Relaxed structures from a DFT study of Hf on In's site next to a vacancy of Ga in InGaZnO4 (P2/m)

They can include metastable forms and reference structures, such as a clean host or a free molecule. Learned potentials proposed many of the starting structures, and made any amorphous part.

A periodic cell (Ga23HfIn23O96Zn24, net moment 2 μB), relaxed in HSE06:
167
Lattice="-6.6269 -7.6318 8.5523 -6.6422 7.5823 -8.6074 -3.3892 -9.5682 -8.6349" pbc="T T T"
O -9.932 -1.939 -14.967
O -13.181 -5.878 -12.754
O -6.704 -5.754 -12.792
O -11.691 -2.917 -12.755
O -8.354 -2.925 -12.812
O -10.019 -0.063 -12.808
O -9.966 -5.78 -12.672
O -8.303 2.828 -12.655
In -8.347 -4.828 -11.654
In -10.018 -1.968 -11.719
In -6.694 -1.951 -11.671
In -8.343 0.902 -11.668
In -11.633 -4.858 -11.635
O -11.637 -6.798 -10.651
O -8.379 -1.022 -10.691
O -5.122 -6.777 -10.613
O -10.01 -3.853 -10.577
O -6.733 -3.859 -10.65
O -8.319 -6.774 -10.529
Zn -11.674 -6.732 -8.681
Zn -6.699 -3.86 -8.664
Zn -8.346 -1 -8.708
Ga -13.334 -9.616 -8.627
Ga -8.386 -6.749 -8.602
Zn -5.054 -6.745 -8.639
Ga -10.032 -3.867 -8.622
Ga -5.028 -1.005 -8.588
Ga -6.683 1.854 -8.591
O -13.409 -7.726 -8.48
O -8.426 -4.857 -8.442
O -11.635 -4.78 -8.354
O -10.06 -1.987 -8.428
O -6.734 3.739 -8.393
O -9.971 -7.685 -8.267
O -4.982 -4.785 -8.316
O -6.64 -1.914 -8.296
O -8.28 0.932 -8.31
O -6.795 -7.837 -8.204
O -13.344 -9.618 -6.487
O -15.025 -6.771 -6.467
O -8.418 -6.654 -6.453
O -10.062 -3.868 -6.474
O -11.702 -1.027 -6.469
O -5.037 -1.023 -6.457
O -4.961 -6.672 -6.383
O -11.648 -6.635 -6.376
O -3.402 -3.871 -6.438
O -6.611 -3.818 -6.366
O -6.698 1.824 -6.437
O -8.328 4.628 -6.43
O -10.056 -9.422 -6.274
O -13.267 -3.824 -6.349
O -8.265 -0.976 -6.338
O -9.9 1.823 -6.343
O -4.913 4.76 -6.315
Ga -14.944 -10.553 -6.196
O -8.783 -9.809 -6.211
Ga -4.992 -4.783 -6.154
Ga -6.647 -1.934 -6.164
Zn -4.912 -10.621 -6.072
Zn -13.34 -7.677 -6.085
Zn -6.727 -7.553 -6.082
Ga -3.342 -7.634 -6.137
Ga -10.022 -7.503 -6.113
Ga -11.67 -4.761 -6.144
Zn -8.345 -4.728 -6.062
Zn -9.996 -1.932 -6.073
Zn -3.336 -1.949 -6.069
Ga -8.29 0.893 -6.125
Zn -4.983 0.914 -6.075
Zn -11.71 -10.626 -6.039
Zn -6.608 3.743 -6.02
O -6.669 -7.694 -4.152
O -10.009 -7.641 -4.204
O -11.649 -4.8 -4.206
O -5.021 -4.824 -4.216
O -13.28 -1.966 -4.213
O -6.656 -1.957 -4.224
O -8.302 0.901 -4.186
O -10.097 -13.419 -4.055
O -11.637 -10.53 -4.081
O -13.286 -7.664 -4.105
O -8.315 -4.784 -4.086
O -9.964 -1.942 -4.083
O -3.306 -1.928 -4.083
O -4.959 0.932 -4.088
O -8.377 -10.527 -3.986
O -11.6 0.916 -4.026
Hf -8.315 -12.455 -3.577
In -11.654 -6.71 -3.085
In -8.335 -6.704 -3.092
In -5.024 -6.713 -3.081
In -13.305 -3.862 -3.068
In -9.985 -3.85 -3.072
In -6.662 -3.856 -3.099
In -3.346 -3.844 -3.084
In -11.626 -1.005 -3.056
In -8.305 -1.008 -3.108
In -4.991 -0.996 -3.109
In -6.62 1.862 -3.074
In -3.308 1.9 -3.136
In -11.684 -12.448 -3.022
In -9.998 -9.585 -3.012
In -6.711 -9.586 -3.05
In -9.921 1.833 -2.994
O -6.757 -11.593 -2.179
O -8.339 -14.237 -2.068
O -8.351 -8.565 -2.058
O -10.009 -5.76 -2.088
O -3.379 -5.745 -2.064
O -11.658 -2.918 -2.071
O -5.017 -2.917 -2.117
O -6.662 -0.06 -2.122
O -9.957 -11.567 -2.019
O -11.658 -8.621 -1.975
O -5.034 -8.626 -1.986
O -13.301 -5.768 -1.979
O -6.668 -5.754 -1.972
O -8.296 -2.893 -1.954
O -3.274 0.006 -2.037
O -1.712 -2.832 -1.873
O -9.941 -0.072 -1.932
Zn -6.704 -11.484 -0.202
Zn -6.618 -0.027 -0.167
Ga -3.38 -0.048 -0.191
Ga -8.354 -14.313 -0.124
Ga -9.996 -11.517 -0.101
Zn -8.327 -8.608 -0.084
Zn -9.974 -5.752 -0.113
Zn -3.355 -5.739 -0.07
Zn -11.628 -2.912 -0.087
Zn -5.003 -2.845 -0.143
Ga -5.033 -8.613 -0.029
Ga -6.659 -5.757 -0.014
Ga -8.3 -2.894 -0.014
Zn -0.011 -0.004 -0.005
O -10.046 -9.631 0.118
O -5.062 -6.739 0.144
Ga -1.726 -2.882 0.064
O -4.923 -0.942 0.083
O -9.931 -15.254 0.218
O -8.388 -12.463 0.198
O -11.689 -6.747 0.166
O -6.672 -3.859 0.211
O -8.313 -1.008 0.225
O -6.621 -9.557 0.251
O -8.271 -6.66 0.294
O -9.904 -3.817 0.284
O -11.552 -0.971 0.306
O -3.36 -3.78 0.396
O -1.843 -0.949 0.433
O -6.671 -5.792 2.125
O -8.329 -2.94 2.141
O -8.252 -8.576 2.225
O -9.892 -5.718 2.264
Ga -6.644 -9.544 2.438
Ga -8.274 -6.69 2.427
Ga -9.933 -3.844 2.447
Zn -8.325 -12.418 2.495
Zn -6.63 -3.859 2.514
Ga -3.288 -3.89 2.488
Zn -4.986 -6.687 2.595
O -4.892 -3.133 2.889
O -8.258 -6.692 4.37
In -8.281 -8.609 5.442
In -6.644 -5.747 5.599
O -6.684 -7.681 6.569

A periodic cell (Ga23HfIn23O96Zn24, charge +1, net moment 1 μB), relaxed in HSE06:
167
Lattice="-6.6269 -7.6318 8.5523 -6.6422 7.5823 -8.6074 -3.3892 -9.5682 -8.6349" pbc="T T T"
O -9.953 -1.946 -14.941
Ga -8.348 -2.922 -14.741
O -13.337 -5.804 -12.843
O -6.705 -5.771 -12.817
O -8.368 -2.942 -12.795
O -10.013 -0.074 -12.792
O -9.998 -5.772 -12.706
O -11.659 -2.922 -12.693
O -8.297 2.815 -12.639
In -11.678 -4.842 -11.719
In -8.364 -4.829 -11.686
In -10.02 -1.986 -11.671
In -6.711 -1.983 -11.636
In -8.375 0.887 -11.639
O -11.711 -6.754 -10.743
O -6.709 -3.892 -10.672
O -8.393 -1.04 -10.662
O -8.335 -6.724 -10.617
O -10.036 -3.902 -10.544
Zn -11.631 -6.781 -8.783
Ga -8.405 -6.761 -8.688
Zn -5.046 -6.729 -8.688
Zn -13.312 -3.906 -8.689
Zn -6.694 -3.874 -8.679
Zn -8.346 -1.021 -8.677
Ga -6.654 1.838 -8.679
Ga -13.338 -9.605 -8.64
Ga -6.734 -9.587 -8.62
Ga -14.992 -6.757 -8.63
Ga -10.029 -3.91 -8.6
Ga -8.326 4.703 -8.587
O -9.97 -7.664 -8.479
O -6.716 3.709 -8.47
O -13.346 -7.711 -8.378
O -6.777 -7.708 -8.414
O -8.411 -4.879 -8.433
O -10.072 -2.022 -8.419
O -6.606 -1.92 -8.367
O -8.252 0.936 -8.375
O -4.988 -4.796 -8.275
O -11.617 -4.891 -8.221
O -13.375 -9.637 -6.473
O -15.026 -6.764 -6.483
O -8.188 -6.617 -6.519
O -10.038 -3.871 -6.451
O -11.698 -1.04 -6.464
O -5.043 -1.02 -6.455
O -6.695 1.837 -6.459
O -8.321 4.677 -6.456
O -6.714 -9.625 -6.444
O -3.401 -3.854 -6.449
O -13.259 -3.813 -6.36
O -6.622 -3.801 -6.356
O -8.251 -0.963 -6.387
O -9.892 1.862 -6.364
O -4.919 4.757 -6.351
O -9.925 -9.772 -6.333
O -4.961 -6.682 -6.323
Ga -5.007 -4.791 -6.15
Ga -6.634 -1.923 -6.15
Zn -11.715 -10.587 -6.08
Ga -8.255 -10.605 -6.116
Zn -5.001 -10.539 -6.073
Zn -13.303 -7.696 -6.142
Ga -3.345 -7.645 -6.129
Ga -11.645 -4.78 -6.148
Zn -9.984 -1.933 -6.063
Ga -8.275 0.914 -6.147
Zn -4.994 0.914 -6.078
Zn -6.636 -7.716 -6.035
Zn -8.348 -4.73 -6.012
Zn -3.354 -1.922 -6.04
Zn -6.625 3.752 -6.047
O -11.743 -6.581 -5.7
O -8.356 -10.537 -4.188
O -5.013 -4.785 -4.206
O -13.308 -1.933 -4.206
O -6.66 -1.937 -4.21
O -8.298 0.91 -4.211
O -9.986 -13.388 -4.116
O -11.631 -10.528 -4.101
O -13.376 -7.735 -4.088
O -9.978 -7.689 -4.142
O -6.67 -7.645 -4.062
O -11.635 -4.645 -4.144
O -9.944 -1.912 -4.077
O -3.307 -1.907 -4.063
O -11.602 0.925 -4.095
O -4.961 0.938 -4.083
O -8.312 -4.773 -4.041
Hf -11.707 -6.65 -3.528
In -11.674 -12.47 -3.127
In -8.34 -12.459 -3.084
In -6.683 -9.571 -3.067
In -5.006 -6.696 -3.086
In -6.643 -3.818 -3.077
In -3.345 -3.824 -3.071
In -11.624 -0.977 -3.08
In -8.303 -0.976 -3.081
In -4.988 -0.972 -3.089
In -9.951 1.861 -3.102
In -6.63 1.875 -3.073
In -3.32 1.886 -3.076
In -10.013 -9.643 -3.007
In -8.274 -6.665 -3.014
In -13.314 -3.808 -3.039
In -9.967 -3.802 -3.015
In -1.683 -0.947 -3.03
O -10.119 -5.857 -2.224
O -11.699 -14.374 -2.122
O -6.701 -11.495 -2.077
O -8.385 -8.609 -2.108
O -11.647 -8.504 -2.102
O -13.187 -5.823 -2.1
O -3.383 -5.736 -2.066
O -11.651 -2.862 -2.055
O -5.009 -2.877 -2.067
O -6.657 -0.052 -2.092
O -8.333 -14.353 -1.969
O -10.011 -11.53 -1.97
O -5.025 -8.6 -1.963
O -6.637 -5.722 -1.952
O -8.293 -2.878 -1.946
O -1.699 -2.853 -1.923
O -9.946 -0.015 -1.944
O -3.341 -0.013 -1.924
Zn -9.996 -5.776 -0.203
Ga -11.659 -8.61 -0.137
Zn -8.334 -8.614 -0.088
Zn -3.339 -5.74 -0.077
Zn -11.62 -2.894 -0.074
Zn -4.988 -2.875 -0.082
Zn -6.641 0.011 -0.115
Ga -10.014 -11.5 -0.016
Ga -5.03 -8.616 -0.018
Ga -6.666 -5.75 0.002
Ga -8.309 -2.9 0.001
O -10.069 -9.605 0.069
O -8.394 -12.461 0.165
O -11.685 -6.751 0.156
O -8.286 -6.662 0.209
O -5.058 -6.733 0.188
O -9.909 -3.852 0.22
O -6.693 -3.867 0.197
O -8.332 -1.007 0.205
O -1.73 -0.992 0.215
O -9.954 -15.261 0.263
O -6.629 -9.54 0.256
O -3.284 -3.8 0.309
O -11.554 -0.947 0.297
O -4.963 -0.929 0.355
O -6.706 -5.779 2.122
O -8.355 -2.942 2.124
O -8.267 -8.561 2.201
O -9.902 -5.728 2.233
O -4.884 -2.888 2.276
Ga -8.304 -6.686 2.449
Ga -9.946 -3.862 2.436
Zn -8.318 -12.413 2.533
Ga -6.655 -9.528 2.465
Zn -4.987 -6.687 2.525
Zn -6.629 -3.837 2.532
Ga -3.275 -3.844 2.456
O -8.295 -6.693 4.384
In -6.627 -5.729 5.53
O -6.661 -7.636 6.524
Zn -6.629 -7.63 8.507

A periodic cell (Ga23HfIn23O96Zn24, net moment 2 μB), relaxed in HSE06:
167
Lattice="-6.6269 -7.6318 8.5523 -6.6422 7.5823 -8.6074 -3.3892 -9.5682 -8.6349" pbc="T T T"
O -9.958 -1.944 -14.941
Ga -8.35 -2.917 -14.739
O -13.338 -5.8 -12.838
O -6.698 -5.758 -12.818
O -8.361 -2.934 -12.796
O -10.008 -0.07 -12.792
O -9.997 -5.771 -12.698
O -11.652 -2.922 -12.688
O -8.296 2.811 -12.651
In -11.673 -4.841 -11.709
In -8.357 -4.824 -11.69
In -10.009 -1.979 -11.673
In -6.693 -1.976 -11.622
In -8.341 0.887 -11.643
O -11.712 -6.751 -10.732
O -6.71 -3.891 -10.664
O -8.385 -1.037 -10.658
O -8.326 -6.719 -10.623
O -10.024 -3.892 -10.547
Zn -11.643 -6.767 -8.756
Ga -8.405 -6.758 -8.694
Zn -5.054 -6.726 -8.695
Zn -6.698 -3.874 -8.673
Zn -8.341 -1.014 -8.674
Ga -6.65 1.834 -8.716
Ga -13.346 -9.604 -8.639
Ga -6.733 -9.591 -8.63
Ga -10.025 -3.899 -8.602
Ga -8.322 4.697 -8.598
O -9.974 -7.653 -8.511
O -6.714 3.703 -8.455
O -13.364 -7.709 -8.399
O -6.78 -7.711 -8.427
O -8.411 -4.878 -8.436
O -10.063 -2.01 -8.418
O -8.245 0.939 -8.363
O -11.621 -4.863 -8.251
O -4.988 -4.792 -8.283
O -6.616 -1.925 -8.325
O -13.378 -9.635 -6.489
O -6.713 -9.627 -6.462
O -15.051 -6.763 -6.498
O -8.194 -6.622 -6.528
O -10.041 -3.863 -6.47
O -11.686 -1.027 -6.451
O -8.323 4.681 -6.453
O -9.917 -9.789 -6.404
O -3.408 -3.865 -6.439
O -13.277 -3.794 -6.366
O -8.256 -0.958 -6.368
O -5.052 -1.018 -6.422
O -6.7 1.841 -6.426
O -9.89 1.867 -6.359
O -4.972 -6.685 -6.332
O -6.627 -3.812 -6.349
O -4.924 4.765 -6.341
Zn -13.327 -7.688 -6.152
Ga -11.665 -4.761 -6.169
Zn -11.711 -10.573 -6.069
Ga -8.25 -10.602 -6.104
Zn -5.005 -10.539 -6.068
Ga -3.36 -7.645 -6.124
Ga -5.011 -4.796 -6.145
Zn -9.98 -1.933 -6.052
Ga -6.64 -1.93 -6.145
Zn -3.357 -1.925 -6.052
Ga -8.273 0.918 -6.134
Zn -5 0.918 -6.075
Zn -6.648 -7.719 -6.027
Zn -8.363 -4.738 -6.005
Zn -6.627 3.752 -6.044
O -11.821 -6.537 -5.795
O -8.334 -10.538 -4.193
O -5.015 -4.797 -4.201
O -11.604 -4.657 -4.165
O -6.668 -1.952 -4.201
O -13.3 -1.94 -4.208
O -8.304 0.91 -4.195
O -9.982 -13.378 -4.114
O -11.627 -10.525 -4.104
O -13.345 -7.745 -4.096
O -9.963 -7.716 -4.095
O -6.66 -7.66 -4.064
O -9.943 -1.916 -4.068
O -3.307 -1.916 -4.065
O -11.599 0.929 -4.089
O -4.964 0.935 -4.073
O -8.314 -4.787 -4.046
Hf -11.607 -6.701 -3.627
In -11.663 -12.447 -3.122
In -8.344 -12.439 -3.078
In -8.347 -6.729 -3.058
In -5.016 -6.7 -3.075
In -13.293 -3.84 -3.055
In -6.657 -3.845 -3.071
In -3.341 -3.834 -3.076
In -11.625 -0.981 -3.082
In -8.302 -0.981 -3.072
In -4.99 -0.982 -3.093
In -9.953 1.866 -3.089
In -6.63 1.874 -3.057
In -3.316 1.889 -3.088
In -9.995 -9.565 -3.039
In -6.672 -9.572 -3.047
In -9.966 -3.813 -3.006
In -1.678 -0.957 -3.04
O -10.127 -5.801 -2.191
O -11.699 -14.364 -2.129
O -6.692 -11.502 -2.071
O -11.68 -8.546 -2.055
O -13.195 -5.822 -2.104
O -3.375 -5.746 -2.07
O -11.658 -2.86 -2.053
O -5.01 -2.894 -2.073
O -6.654 -0.058 -2.085
O -8.343 -14.342 -1.972
O -10.006 -11.49 -1.976
O -8.319 -8.649 -2.045
O -5.005 -8.601 -1.955
O -6.669 -5.749 -1.956
O -8.293 -2.88 -1.937
O -1.686 -2.865 -1.932
O -9.952 -0.018 -1.943
O -3.335 -0.017 -1.933
Zn -10.006 -5.77 -0.211
Zn -6.679 -11.472 -0.081
Ga -11.669 -8.613 -0.131
Zn -8.329 -8.611 -0.071
Zn -3.332 -5.741 -0.082
Zn -11.624 -2.896 -0.077
Zn -4.986 -2.883 -0.088
Zn -6.64 0.014 -0.1
Ga -8.365 -14.335 -0.025
Ga -10.019 -11.487 -0.029
Ga -5.019 -8.608 -0.014
Ga -6.676 -5.753 -0.014
Ga -8.31 -2.897 0.007
O -10.073 -9.599 0.125
O -9.967 -15.265 0.249
O -8.402 -12.454 0.159
O -11.692 -6.752 0.183
O -5.059 -6.725 0.187
O -6.695 -3.87 0.193
O -9.912 -3.843 0.25
O -8.337 -1.004 0.195
O -1.728 -0.999 0.207
O -6.61 -9.53 0.283
O -8.296 -6.652 0.257
O -3.279 -3.802 0.305
O -11.563 -0.949 0.294
O -4.958 -0.94 0.332
O -6.698 -5.77 2.133
O -8.347 -2.931 2.126
O -8.266 -8.556 2.214
O -9.91 -5.718 2.258
O -4.88 -2.885 2.27
Ga -8.305 -6.676 2.434
Ga -9.944 -3.852 2.432
Zn -8.32 -12.414 2.526
Ga -6.651 -9.515 2.46
Zn -4.985 -6.676 2.531
Zn -6.627 -3.832 2.534
Ga -3.273 -3.841 2.463
O -8.291 -6.693 4.38
In -6.63 -5.725 5.524
O -6.663 -7.635 6.517
Zn -6.634 -7.631 8.499

A periodic cell (Ga23HfIn23O96Zn24, charge -1, net moment 1 μB), relaxed in HSE06:
167
Lattice="-6.6269 -7.6318 8.5523 -6.6422 7.5823 -8.6074 -3.3892 -9.5682 -8.6349" pbc="T T T"
O -9.951 -1.95 -14.934
Ga -8.351 -2.931 -14.722
O -13.341 -5.8 -12.841
O -6.701 -5.762 -12.794
O -8.362 -2.954 -12.783
O -10.003 -0.073 -12.792
O -9.987 -5.783 -12.657
O -11.663 -2.92 -12.705
O -8.295 2.803 -12.653
In -11.678 -4.837 -11.717
In -10.016 -1.979 -11.687
In -8.359 -4.833 -11.603
In -6.696 -1.982 -11.625
In -8.343 0.882 -11.637
O -11.739 -6.733 -10.717
O -6.685 -3.875 -10.658
O -8.391 -1.042 -10.659
O -8.299 -6.709 -10.561
O -10.07 -3.86 -10.563
Zn -11.638 -6.759 -8.738
Zn -5.054 -6.743 -8.677
Zn -6.711 -3.868 -8.652
Zn -8.343 -1.01 -8.674
Ga -6.648 1.829 -8.71
Ga -13.346 -9.61 -8.636
O -9.973 -7.656 -8.621
Ga -10.036 -3.876 -8.608
Ga -8.312 4.682 -8.601
O -6.723 -7.771 -8.523
Ga -8.373 -6.738 -8.483
O -8.438 -4.799 -8.546
O -6.708 3.697 -8.471
O -13.363 -7.716 -8.394
O -10.072 -1.987 -8.413
O -8.247 0.941 -8.38
O -11.631 -4.851 -8.251
O -4.991 -4.796 -8.292
O -6.617 -1.908 -8.315
O -8.165 -6.609 -6.618
O -13.382 -9.644 -6.482
O -6.713 -9.625 -6.466
O -15.051 -6.764 -6.499
O -10.037 -3.862 -6.468
O -9.921 -9.803 -6.433
O -3.41 -3.871 -6.448
O -13.281 -3.791 -6.366
O -6.616 -3.797 -6.351
O -11.689 -1.026 -6.445
O -5.052 -1.002 -6.41
O -8.256 -0.946 -6.356
O -6.701 1.842 -6.434
O -9.884 1.862 -6.351
O -8.311 4.667 -6.443
O -4.954 -6.69 -6.337
O -4.927 4.752 -6.34
Zn -13.333 -7.693 -6.153
Ga -11.658 -4.754 -6.174
Ga -5.024 -4.807 -6.161
Zn -11.711 -10.582 -6.071
Ga -8.245 -10.597 -6.115
Zn -5.012 -10.534 -6.083
Zn -6.724 -7.669 -6.061
Ga -3.361 -7.649 -6.127
Zn -9.976 -1.942 -6.057
Ga -6.639 -1.929 -6.148
Zn -3.363 -1.93 -6.065
Ga -8.266 0.921 -6.096
Zn -8.355 -4.836 -6.041
Zn -5.005 0.927 -6.032
Zn -6.622 3.742 -5.992
O -11.842 -6.528 -5.797
O -8.344 -10.538 -4.202
O -5.015 -4.802 -4.209
O -11.607 -4.654 -4.168
O -13.299 -1.944 -4.209
O -6.667 -1.949 -4.201
O -8.288 0.921 -4.167
O -9.977 -13.377 -4.119
O -11.625 -10.529 -4.11
O -13.351 -7.753 -4.097
O -9.994 -7.732 -4.085
O -6.659 -7.661 -4.075
O -8.317 -4.781 -4.056
O -9.942 -1.909 -4.069
O -3.308 -1.933 -4.081
O -11.596 0.929 -4.088
O -4.97 0.948 -4.035
Hf -11.617 -6.7 -3.63
In -11.663 -12.45 -3.122
In -8.346 -12.438 -3.083
In -6.679 -9.566 -3.069
In -8.356 -6.732 -3.107
In -5.024 -6.702 -3.091
In -13.292 -3.844 -3.053
In -6.661 -3.85 -3.089
In -3.344 -3.843 -3.086
In -11.623 -0.983 -3.081
In -8.298 -0.979 -3.071
In -4.99 -0.989 -3.1
In -1.679 -0.965 -3.056
In -9.948 1.867 -3.087
In -10.002 -9.569 -3.036
In -9.962 -3.814 -3.019
In -3.322 1.889 -3.011
In -6.603 1.888 -2.927
O -10.127 -5.803 -2.202
O -11.669 -14.357 -2.126
O -6.702 -11.491 -2.079
O -8.323 -8.643 -2.055
O -13.194 -5.828 -2.107
O -3.382 -5.751 -2.073
O -11.655 -2.863 -2.056
O -5.012 -2.909 -2.08
O -6.653 -0.09 -2.068
O -8.34 -14.342 -1.975
O -10.002 -11.488 -1.975
O -11.69 -8.552 -2.05
O -5.014 -8.596 -1.961
O -6.675 -5.751 -1.964
O -8.293 -2.882 -1.94
O -1.689 -2.877 -1.937
O -3.328 -0.071 -1.95
O -9.954 -0.02 -1.938
Zn -10.006 -5.771 -0.222
Zn -6.684 -11.468 -0.09
Ga -11.671 -8.607 -0.13
Zn -8.333 -8.605 -0.083
Zn -3.331 -5.746 -0.085
Zn -11.62 -2.905 -0.074
Zn -4.985 -2.893 -0.098
Zn -6.63 0.01 -0.078
Ga -8.361 -14.339 -0.028
Ga -10.024 -11.492 -0.028
Ga -5.027 -8.599 -0.023
Ga -6.684 -5.755 -0.027
Ga -8.316 -2.903 0.003
Ga -3.329 -0.044 -0.003
O -10.075 -9.597 0.129
O -9.952 -15.279 0.242
O -8.402 -12.457 0.155
O -11.688 -6.749 0.178
O -5.065 -6.719 0.19
O -6.698 -3.874 0.197
O -9.912 -3.849 0.24
O -8.341 -1.014 0.201
O -1.712 -1.022 0.211
O -6.616 -9.524 0.282
O -8.299 -6.651 0.26
O -3.275 -3.808 0.308
O -11.56 -0.959 0.294
O -4.949 -0.96 0.325
O -6.702 -5.773 2.14
O -8.356 -2.942 2.132
O -8.268 -8.553 2.22
O -9.917 -5.719 2.261
O -4.878 -2.888 2.269
Ga -8.312 -6.673 2.449
Zn -8.321 -12.416 2.523
Ga -6.653 -9.513 2.458
Zn -4.986 -6.677 2.53
Ga -9.948 -3.858 2.469
Zn -6.625 -3.833 2.53
Ga -3.27 -3.842 2.462
O -8.301 -6.689 4.391
In -6.629 -5.727 5.522
O -6.663 -7.642 6.512
Zn -6.628 -7.64 8.495

A periodic cell (Ga23HfIn23O96Zn24, charge -2), relaxed in HSE06:
167
Lattice="-6.6269 -7.6318 8.5523 -6.6422 7.5823 -8.6074 -3.3892 -9.5682 -8.6349" pbc="T T T"
O -9.958 -1.949 -14.918
Ga -8.353 -2.933 -14.723
O -13.337 -5.797 -12.842
O -6.697 -5.756 -12.801
O -8.367 -2.955 -12.781
O -10.002 -0.072 -12.789
O -11.659 -2.926 -12.704
O -8.291 2.804 -12.654
O -9.985 -5.813 -12.616
In -11.677 -4.84 -11.712
In -10.018 -1.981 -11.69
In -8.354 -4.829 -11.613
In -6.695 -1.983 -11.62
In -8.343 0.881 -11.629
O -11.767 -6.718 -10.695
O -8.393 -1.047 -10.66
O -10.068 -3.859 -10.556
O -6.692 -3.876 -10.648
O -8.238 -6.679 -10.548
O -9.954 -7.633 -8.744
Zn -11.64 -6.764 -8.713
Zn -5.047 -6.741 -8.684
Zn -8.337 -1.006 -8.669
Zn -9.963 1.833 -8.698
Ga -6.649 1.826 -8.708
Ga -13.363 -9.619 -8.636
Ga -10.035 -3.87 -8.606
Zn -6.709 -3.857 -8.648
Ga -8.304 4.68 -8.601
Zn -9.988 -9.578 -8.517
O -6.7 -7.776 -8.508
Ga -8.354 -6.734 -8.497
O -8.435 -4.783 -8.519
O -6.705 3.692 -8.486
O -13.368 -7.718 -8.387
O -10.072 -1.981 -8.412
O -8.245 0.939 -8.422
O -4.989 -4.793 -8.289
O -6.612 -1.902 -8.32
O -11.629 -4.846 -8.244
O -8.173 -6.615 -6.633
O -9.949 -9.872 -6.535
O -13.382 -9.654 -6.477
O -6.743 -9.643 -6.454
O -15.054 -6.764 -6.495
O -10.041 -3.851 -6.46
O -3.411 -3.866 -6.444
O -13.285 -3.785 -6.372
O -11.687 -1.02 -6.446
O -5.058 -0.99 -6.399
O -8.251 -0.934 -6.357
O -6.71 1.837 -6.434
O -8.299 4.661 -6.436
O -4.956 -6.693 -6.338
O -6.613 -3.786 -6.347
O -9.869 1.862 -6.34
O -4.942 4.746 -6.327
Ga -5.024 -4.809 -6.165
Ga -11.662 -4.747 -6.173
Ga -8.342 -10.559 -6.143
Zn -11.647 -10.539 -6.07
Zn -5.038 -10.533 -6.09
Zn -13.337 -7.708 -6.15
Zn -6.737 -7.695 -6.08
Ga -3.364 -7.652 -6.125
Zn -8.355 -4.839 -6.058
Ga -6.637 -1.919 -6.118
Zn -3.371 -1.922 -6.06
Zn -9.97 -1.931 -6.046
Ga -8.263 0.923 -6.031
Zn -5.019 0.929 -5.984
Zn -6.626 3.73 -5.95
O -11.854 -6.522 -5.804
O -8.339 -10.546 -4.191
O -5.016 -4.809 -4.219
O -11.61 -4.647 -4.171
O -13.293 -1.945 -4.22
O -6.669 -1.938 -4.181
O -9.976 -13.368 -4.128
O -11.65 -10.535 -4.087
O -13.355 -7.751 -4.096
O -9.994 -7.701 -4.08
O -6.661 -7.66 -4.084
O -8.316 -4.786 -4.071
O -9.928 -1.897 -4.061
O -3.318 -1.924 -4.077
O -11.598 0.94 -4.105
O -8.283 0.915 -4.124
O -4.993 0.953 -3.992
Hf -11.622 -6.694 -3.628
In -11.662 -12.443 -3.12
In -8.344 -12.429 -3.091
In -9.999 -9.569 -3.096
In -6.687 -9.571 -3.088
In -8.355 -6.728 -3.107
In -5.027 -6.703 -3.1
In -6.663 -3.851 -3.098
In -3.344 -3.841 -3.098
In -11.62 -0.975 -3.094
In -9.95 1.873 -3.091
In -13.292 -3.84 -3.046
In -9.96 -3.811 -3.03
In -8.293 -0.976 -2.998
In -4.988 -0.983 -3.026
In -3.307 1.897 -3.042
In -6.589 1.88 -2.775
O -10.129 -5.79 -2.202
O -11.658 -14.35 -2.133
O -6.697 -11.489 -2.073
O -8.33 -8.643 -2.063
O -11.682 -8.544 -2.058
O -13.188 -5.826 -2.114
O -3.386 -5.751 -2.082
O -11.654 -2.855 -2.061
O -5.008 -2.942 -2.093
O -8.342 -14.332 -1.977
O -10 -11.48 -1.973
O -5.018 -8.597 -1.965
O -6.678 -5.758 -1.967
O -6.651 -0.113 -1.999
O -3.267 -0.035 -1.987
O -8.299 -2.916 -1.947
O -1.687 -2.87 -1.943
O -9.993 -0.001 -1.945
Zn -10.015 -5.77 -0.226
Zn -6.683 -11.465 -0.091
Ga -11.67 -8.602 -0.142
Zn -8.339 -8.603 -0.097
Zn -11.625 -2.907 -0.075
Zn -4.971 -2.896 -0.097
Ga -8.359 -14.337 -0.031
Ga -10.024 -11.485 -0.034
Ga -5.026 -8.594 -0.03
Ga -6.685 -5.743 -0.028
Ga -8.33 -2.9 0.012
Ga -3.292 -0.051 -0.033
O -10.078 -9.591 0.142
O -8.41 -1.038 0.113
O -9.947 -15.279 0.239
O -8.402 -12.454 0.161
O -11.691 -6.749 0.174
O -5.062 -6.714 0.187
O -9.927 -3.859 0.248
O -6.702 -3.868 0.182
O -4.838 -0.993 0.174
O -1.679 -1.025 0.217
O -6.617 -9.515 0.283
O -8.303 -6.648 0.26
O -3.256 -3.824 0.308
O -11.579 -0.964 0.303
O -6.701 -5.758 2.123
O -8.366 -2.94 2.121
O -8.27 -8.548 2.22
O -9.93 -5.723 2.276
O -4.871 -2.883 2.255
Ga -6.653 -9.506 2.446
Ga -8.31 -6.663 2.429
Zn -8.323 -12.416 2.522
Zn -4.985 -6.663 2.517
Ga -9.95 -3.852 2.458
Zn -6.624 -3.799 2.513
Ga -3.272 -3.83 2.456
O -8.28 -6.676 4.367
In -8.296 -8.591 5.468
In -6.623 -5.716 5.508
O -6.657 -7.634 6.497
Zn -6.624 -7.636 8.48
